Relaxed structures from a DFT study of interstitial Cu at the In core of the perfect 60° dislocation in InP (F-43m)

They can include metastable forms and reference structures, such as a clean host or a free molecule. Learned potentials proposed many of the starting structures, and made any amorphous part.

The defect in the dipole's cell (CuIn288P288, net moment 1 μB), relaxed in r2SCAN:
577
Lattice="19.6787 -20.5315 -0.9592 23.5939 20.5315 0.4259 0 0 16.707" pbc="T T T"
P 23.922 -3.848 -0.07
In 19.05 -2.975 -0.07
In 26.328 -2.985 -0.07
P 16.711 -3.881 0.039
P 21.708 -7.256 0.122
P 29.088 -7.19 0.132
In 24.112 -6.407 0.087
P 31.538 -3.567 0.066
P 21.526 -17.525 0.214
In 23.982 -16.655 0.206
P 24.14 -14.088 0.225
In 26.585 -13.258 0.229
P 26.64 -10.671 0.19
In 21.776 -9.816 0.2
In 29.072 -9.806 0.214
In 16.907 -6.419 0.208
In 31.511 -6.22 0.189
P 11.423 -0.629 0.242
In 16.814 -16.672 0.274
P 16.952 -14.12 0.341
In 19.347 -13.238 0.265
P 19.378 -10.683 0.263
In 14.623 -9.847 0.401
P 14.552 -7.318 0.411
Cu 35.83 -4.938 0.392
In 34.087 -2.77 0.409
P 12.245 -10.712 0.54
In 12.063 -3.083 0.455
In 9.828 -6.616 0.645
P 42.164 -0.452 0.585
In 37.506 0.448 0.611
P 35.022 -0.377 0.692
P 7.413 -7.331 0.772
P 9.805 -4.128 0.804
P 38.009 2.968 0.775
In 5.363 -2.932 0.935
In 35.858 7.304 0.896
In 33.447 4.067 0.953
P 33.441 6.573 1.012
P 6.046 -0.447 1.144
In 1.339 0.475 1.109
P 31.087 3.2 1.101
In 31.019 10.684 1.113
In 8.577 0.384 1.167
P 9.216 2.898 1.195
In 28.661 7.357 1.19
P 28.619 9.881 1.217
In 11.796 3.6 1.277
P 11.771 6.249 1.254
P 26.313 6.423 1.31
In 14.184 7.197 1.32
P 14.189 9.822 1.257
P 21.489 9.812 1.345
In 16.624 10.636 1.329
In 23.889 10.693 1.312
P 16.727 13.285 1.327
In 26.352 14.155 1.304
P 16.857 2.955 1.441
In 26.452 3.877 1.363
P 19.116 6.391 1.382
In 21.522 7.248 1.372
P 23.957 13.25 1.35
In 19.21 14.102 1.37
P 19.432 16.668 1.442
P 26.55 16.703 1.399
In 21.894 17.563 1.446
P 14.922 -0.557 1.464
P 24.109 2.961 1.469
In 19.264 3.823 1.47
In 17.262 0.403 1.627
P 22.158 -0.463 1.716
P 29.313 -0.414 1.7
In 24.521 0.427 1.704
In 31.436 0.839 1.947
P 20.279 -3.85 2.038
In 22.659 -2.988 1.995
P 27.661 -3.806 2.053
In 15.501 -3.006 2.108
In 30.09 -2.884 2.106
P 25.369 -7.246 2.187
In 20.486 -6.4 2.205
In 27.788 -6.38 2.203
In 20.364 -16.654 2.308
P 20.526 -14.097 2.348
In 22.942 -13.231 2.314
P 22.989 -10.666 2.29
P 30.264 -10.734 2.318
In 25.409 -9.819 2.272
P 18.108 -7.276 2.296
P 32.695 -7.185 2.313
P 17.945 -17.559 2.353
In 15.804 -13.234 2.441
In 18.188 -9.822 2.355
P 15.807 -10.696 2.477
In 13.362 -6.479 2.513
P 13.222 -3.959 2.522
P 35.428 -3.829 2.457
In 11.051 -9.909 2.645
In 35.149 -6.474 2.562
In 37.953 -2.968 2.58
P 11.017 -7.402 2.716
P 38.597 -0.469 2.694
In 41.046 0.444 2.681
In 34.031 0.683 2.832
In 6.289 -6.441 2.879
In 8.778 -3.175 2.921
In 36.947 3.92 2.879
P 6.376 -3.907 3.005
P 34.554 3.162 3.02
P 37.013 6.447 2.969
In 32.258 7.375 3.117
P 2.459 -0.424 3.195
In 4.928 0.464 3.229
In 29.921 4.056 3.2
P 32.22 9.888 3.186
P 9.527 -0.733 3.287
P 5.484 2.995 3.253
In 7.992 3.794 3.279
P 8.102 6.379 3.282
P 29.865 6.565 3.267
In 10.565 7.176 3.332
In 12.986 10.721 3.34
In 27.448 10.729 3.318
In 13.558 0.254 3.429
P 13.139 2.838 3.388
P 15.452 6.368 3.425
In 25.116 7.28 3.402
P 17.863 9.816 3.421
P 25.07 9.831 3.395
In 20.289 10.665 3.434
P 27.483 13.266 3.38
In 22.794 14.118 3.447
P 27.649 3.012 3.456
In 15.554 3.778 3.499
In 22.897 3.84 3.545
P 22.736 6.396 3.463
In 17.874 7.23 3.46
P 20.374 13.232 3.459
P 23.025 16.673 3.528
In 25.446 17.595 3.501
P 20.516 2.968 3.577
P 18.54 -0.457 3.758
P 25.756 -0.468 3.825
In 20.912 0.424 3.769
In 28.078 0.497 3.755
P 23.929 -3.847 4.109
In 19.049 -2.974 4.106
In 26.338 -2.985 4.111
P 16.71 -3.882 4.215
P 31.564 -3.581 4.239
P 21.71 -7.255 4.299
P 29.074 -7.198 4.311
In 24.114 -6.406 4.264
P 21.522 -17.529 4.391
In 23.979 -16.657 4.383
P 24.137 -14.09 4.402
In 26.582 -13.26 4.407
In 19.347 -13.237 4.443
P 19.379 -10.682 4.44
P 26.636 -10.674 4.368
In 21.777 -9.815 4.377
In 29.068 -9.81 4.395
In 16.906 -6.419 4.384
In 31.49 -6.228 4.381
P 11.423 -0.63 4.418
In 16.815 -16.672 4.452
P 16.953 -14.12 4.518
In 14.623 -9.847 4.578
P 14.551 -7.318 4.588
In 12.063 -3.084 4.632
In 34.182 -2.89 4.584
P 12.245 -10.712 4.717
In 9.828 -6.617 4.822
P 42.156 -0.46 4.765
P 35.038 -0.427 4.848
In 37.495 0.447 4.789
P 7.413 -7.332 4.949
P 9.805 -4.129 4.981
P 38.012 2.965 4.951
In 5.364 -2.932 5.114
In 33.448 4.068 5.133
In 35.858 7.303 5.073
P 33.442 6.574 5.19
P 6.047 -0.447 5.322
In 8.578 0.384 5.345
In 1.334 0.47 5.287
P 31.087 3.202 5.277
In 31.019 10.684 5.292
P 9.216 2.898 5.372
P 11.773 6.25 5.432
In 28.661 7.357 5.37
P 14.205 9.818 5.438
P 28.619 9.881 5.395
In 11.796 3.601 5.455
In 26.452 3.878 5.538
P 26.312 6.424 5.486
In 14.186 7.199 5.499
In 21.521 7.249 5.549
P 21.487 9.813 5.522
In 16.644 10.647 5.514
In 23.887 10.693 5.49
P 16.752 13.234 5.546
P 23.955 13.25 5.529
In 19.195 14.102 5.55
In 26.35 14.155 5.481
P 14.922 -0.558 5.641
P 16.857 2.954 5.618
P 24.108 2.962 5.645
In 19.264 3.822 5.646
P 19.116 6.39 5.558
P 19.418 16.66 5.623
P 26.551 16.703 5.579
In 21.879 17.554 5.623
In 17.262 0.402 5.804
P 22.158 -0.462 5.891
P 29.32 -0.42 5.879
In 24.522 0.427 5.88
In 31.446 0.836 6.1
P 20.277 -3.85 6.214
P 27.678 -3.802 6.233
In 22.657 -2.988 6.17
In 15.501 -3.007 6.285
In 30.12 -2.89 6.278
In 25.409 -9.818 6.449
P 25.368 -7.244 6.366
In 20.485 -6.4 6.381
In 27.787 -6.378 6.382
P 17.942 -17.565 6.53
In 20.361 -16.657 6.485
P 20.524 -14.099 6.525
In 22.941 -13.232 6.491
P 22.989 -10.666 6.467
P 30.275 -10.727 6.493
In 18.187 -9.823 6.532
P 18.108 -7.277 6.472
P 32.727 -7.165 6.48
In 15.803 -13.236 6.618
In 35.195 -6.387 6.648
P 15.806 -10.698 6.654
In 13.362 -6.48 6.69
P 13.222 -3.96 6.698
P 35.403 -3.814 6.674
In 11.05 -9.91 6.822
In 37.917 -2.986 6.752
P 11.016 -7.403 6.893
P 38.583 -0.484 6.87
In 41.032 0.437 6.858
In 34.043 0.657 6.978
In 6.289 -6.441 7.055
In 8.779 -3.175 7.098
In 36.945 3.916 7.053
P 37.012 6.443 7.145
P 6.378 -3.907 7.182
P 34.557 3.144 7.19
In 32.258 7.372 7.296
P 2.457 -0.426 7.372
In 4.926 0.464 7.405
P 5.484 2.995 7.429
In 29.922 4.049 7.379
P 29.866 6.56 7.445
P 32.22 9.885 7.364
P 9.527 -0.733 7.464
In 7.993 3.796 7.456
P 8.105 6.381 7.459
In 10.569 7.183 7.508
In 13 10.741 7.511
In 27.446 10.729 7.495
In 13.558 0.254 7.605
P 13.139 2.837 7.564
P 27.647 3.014 7.632
P 15.452 6.365 7.602
P 22.736 6.396 7.64
In 17.875 7.224 7.641
In 25.115 7.28 7.578
P 17.867 9.8 7.603
P 25.069 9.83 7.571
In 20.285 10.665 7.612
P 20.369 13.231 7.637
P 27.484 13.266 7.557
In 22.787 14.116 7.626
In 15.553 3.776 7.675
In 22.897 3.84 7.722
P 23.016 16.671 7.705
In 25.438 17.594 7.677
P 20.516 2.967 7.753
P 18.541 -0.458 7.934
In 20.913 0.423 7.945
In 28.081 0.501 7.93
P 25.758 -0.466 8
P 23.925 -3.847 8.282
In 19.049 -2.975 8.283
In 26.333 -2.985 8.281
In 24.11 -6.406 8.44
P 16.71 -3.882 8.392
P 31.576 -3.567 8.432
P 26.641 -10.67 8.544
P 21.707 -7.257 8.476
P 29.086 -7.19 8.485
In 31.51 -6.218 8.541
P 21.523 -17.529 8.567
In 16.809 -16.678 8.627
In 23.98 -16.656 8.559
P 24.139 -14.089 8.578
In 26.585 -13.257 8.582
In 19.344 -13.24 8.619
P 19.376 -10.685 8.616
In 21.774 -9.816 8.553
In 29.074 -9.803 8.567
In 16.906 -6.42 8.561
P 11.423 -0.631 8.595
P 16.95 -14.125 8.695
In 14.622 -9.848 8.754
P 14.551 -7.319 8.764
In 12.064 -3.084 8.809
In 34.208 -2.89 8.761
P 12.244 -10.715 8.893
P 42.154 -0.462 8.939
In 9.828 -6.617 8.999
P 35.012 -0.418 9.035
In 37.482 0.436 8.962
P 7.413 -7.332 9.125
P 38.005 2.956 9.127
P 9.806 -4.129 9.158
In 35.857 7.301 9.249
In 5.363 -2.932 9.289
In 33.453 4.051 9.305
P 33.443 6.561 9.365
P 6.046 -0.447 9.498
In 8.576 0.384 9.521
In 1.331 0.47 9.462
P 9.216 2.898 9.548
P 31.091 3.19 9.455
In 28.66 7.357 9.544
In 31.018 10.684 9.467
In 11.796 3.602 9.631
P 11.774 6.25 9.608
P 14.207 9.82 9.61
P 28.618 9.88 9.572
In 26.45 3.877 9.715
P 19.118 6.384 9.737
P 26.311 6.423 9.663
In 14.187 7.203 9.674
In 21.521 7.249 9.726
P 21.488 9.812 9.699
In 16.642 10.665 9.681
In 23.887 10.692 9.666
P 16.73 13.249 9.683
P 23.956 13.249 9.704
In 19.174 14.099 9.724
In 26.35 14.154 9.657
P 14.922 -0.559 9.818
P 16.857 2.953 9.794
P 24.107 2.961 9.822
In 19.264 3.819 9.824
P 19.405 16.659 9.795
P 26.55 16.702 9.753
In 21.865 17.553 9.798
In 17.261 0.401 9.981
P 22.158 -0.462 10.068
P 29.317 -0.415 10.055
In 24.522 0.427 10.054
In 22.658 -2.988 10.346
In 31.438 0.838 10.333
P 20.278 -3.85 10.391
P 27.661 -3.805 10.404
In 30.098 -2.889 10.45
P 25.366 -7.246 10.54
In 15.501 -3.007 10.462
P 22.988 -10.667 10.643
In 25.408 -9.82 10.624
P 18.108 -7.277 10.649
In 20.485 -6.4 10.558
In 27.784 -6.38 10.552
P 17.941 -17.565 10.706
In 20.36 -16.657 10.66
P 20.524 -14.099 10.701
In 22.94 -13.232 10.667
P 30.275 -10.727 10.668
In 18.187 -9.823 10.709
P 32.724 -7.165 10.652
In 15.803 -13.236 10.794
P 15.806 -10.698 10.831
In 35.192 -6.384 10.79
In 13.362 -6.48 10.866
P 13.222 -3.96 10.875
P 35.39 -3.812 10.871
In 37.907 -2.984 10.924
In 11.05 -9.911 10.998
P 38.582 -0.484 11.044
In 41.031 0.437 11.03
P 11.016 -7.403 11.069
In 6.289 -6.441 11.232
In 34.05 0.654 11.179
In 36.947 3.916 11.23
In 8.779 -3.175 11.274
P 37.011 6.443 11.322
P 6.377 -3.907 11.358
P 34.558 3.142 11.373
P 2.457 -0.426 11.546
In 32.259 7.372 11.467
P 32.22 9.884 11.538
P 9.528 -0.733 11.64
In 4.926 0.465 11.581
P 5.484 2.995 11.605
In 7.993 3.796 11.632
In 29.922 4.052 11.551
P 8.105 6.382 11.635
P 29.866 6.561 11.62
P 13.139 2.837 11.741
In 10.569 7.183 11.682
P 25.069 9.831 11.749
In 12.999 10.743 11.678
In 27.446 10.729 11.672
P 27.484 13.266 11.733
In 13.558 0.254 11.782
P 27.648 3.013 11.808
P 15.452 6.366 11.777
P 22.735 6.396 11.817
In 17.875 7.226 11.814
In 25.115 7.28 11.755
P 17.866 9.803 11.77
In 20.285 10.666 11.788
P 20.369 13.232 11.806
In 22.788 14.116 11.799
P 20.516 2.968 11.932
In 15.554 3.777 11.852
In 22.896 3.84 11.899
P 23.018 16.671 11.875
In 25.439 17.594 11.851
P 18.54 -0.458 12.111
In 20.912 0.424 12.122
In 28.074 0.5 12.105
P 25.754 -0.468 12.177
P 23.924 -3.848 12.46
In 19.049 -2.975 12.459
In 26.331 -2.986 12.457
In 24.113 -6.407 12.617
P 16.71 -3.882 12.569
P 31.547 -3.582 12.602
P 21.522 -17.529 12.743
In 23.979 -16.657 12.735
P 26.635 -10.675 12.719
In 21.776 -9.815 12.73
In 29.067 -9.81 12.74
P 21.709 -7.256 12.653
P 29.072 -7.199 12.659
In 16.906 -6.419 12.738
In 31.487 -6.227 12.702
In 16.815 -16.671 12.803
P 24.137 -14.091 12.755
In 26.582 -13.261 12.758
In 19.347 -13.237 12.795
P 19.378 -10.682 12.793
P 11.423 -0.631 12.772
P 16.953 -14.119 12.871
In 14.622 -9.848 12.931
P 14.551 -7.319 12.941
In 34.157 -2.881 12.94
In 12.063 -3.084 12.985
P 12.244 -10.714 13.07
P 42.155 -0.46 13.112
In 37.493 0.449 13.135
In 9.828 -6.617 13.176
P 35.035 -0.428 13.231
P 7.413 -7.332 13.302
P 9.805 -4.129 13.334
P 38.013 2.966 13.305
In 35.857 7.302 13.425
In 5.363 -2.931 13.465
In 33.447 4.062 13.477
P 33.441 6.569 13.539
In 1.333 0.47 13.637
P 31.088 3.19 13.628
In 31.019 10.683 13.643
P 6.047 -0.447 13.674
In 8.578 0.385 13.697
P 9.217 2.899 13.725
In 28.661 7.356 13.721
P 28.619 9.88 13.748
In 11.797 3.602 13.807
P 11.773 6.251 13.784
P 26.312 6.424 13.84
In 14.187 7.202 13.848
P 14.205 9.822 13.782
In 16.643 10.655 13.848
In 23.887 10.693 13.843
P 16.751 13.244 13.82
In 26.35 14.155 13.833
In 26.451 3.878 13.891
P 19.115 6.391 13.915
In 21.521 7.25 13.903
P 21.487 9.813 13.876
P 23.955 13.25 13.88
In 19.194 14.104 13.898
P 26.551 16.703 13.928
P 14.923 -0.557 13.995
P 16.857 2.954 13.972
P 24.108 2.962 13.998
In 19.264 3.823 14.002
P 19.414 16.663 13.962
In 21.877 17.555 13.969
P 22.156 -0.462 14.245
P 29.311 -0.412 14.233
In 17.262 0.402 14.158
In 24.519 0.428 14.232
In 22.656 -2.988 14.523
In 31.44 0.83 14.484
P 20.277 -3.85 14.567
P 27.659 -3.807 14.584
In 15.501 -3.006 14.639
In 30.086 -2.884 14.615
P 25.369 -7.246 14.718
In 20.485 -6.4 14.735
In 27.788 -6.382 14.732
In 20.365 -16.654 14.838
In 22.942 -13.231 14.844
P 22.989 -10.666 14.82
P 30.267 -10.73 14.844
In 25.409 -9.819 14.801
P 18.108 -7.276 14.826
P 32.696 -7.175 14.821
P 17.946 -17.558 14.883
P 20.526 -14.097 14.878
In 18.188 -9.822 14.885
In 35.159 -6.449 14.883
In 15.805 -13.233 14.971
P 15.807 -10.696 15.008
In 13.362 -6.479 15.043
P 13.222 -3.959 15.052
P 35.435 -3.797 15.086
In 37.962 -2.96 15.1
In 11.051 -9.91 15.175
P 11.017 -7.403 15.246
P 38.596 -0.463 15.221
In 41.046 0.446 15.208
In 34.045 0.686 15.338
In 6.289 -6.441 15.408
In 36.949 3.921 15.405
P 6.377 -3.907 15.534
In 8.778 -3.175 15.451
P 34.556 3.165 15.547
P 37.013 6.447 15.499
In 32.258 7.373 15.645
P 2.458 -0.424 15.723
In 29.922 4.05 15.727
P 32.22 9.886 15.715
P 9.528 -0.733 15.816
In 4.927 0.464 15.757
P 5.484 2.995 15.782
In 7.993 3.795 15.809
P 8.103 6.38 15.812
P 29.866 6.56 15.796
In 27.447 10.729 15.848
P 13.139 2.839 15.918
In 10.567 7.179 15.859
In 25.117 7.28 15.932
P 25.07 9.83 15.925
In 12.99 10.729 15.851
P 27.483 13.266 15.909
In 13.558 0.255 15.958
P 27.647 3.014 15.985
In 15.554 3.779 16.028
P 15.452 6.37 15.954
P 22.737 6.396 15.993
In 17.873 7.233 15.994
P 17.862 9.82 15.951
In 20.289 10.666 15.966
P 20.373 13.233 15.982
In 22.794 14.119 15.977
In 25.443 17.595 16.027
P 20.517 2.968 16.108
In 22.898 3.84 16.076
P 23.021 16.675 16.051
P 18.541 -0.457 16.288
In 20.913 0.424 16.3
In 28.07 0.501 16.285
P 25.75 -0.467 16.354
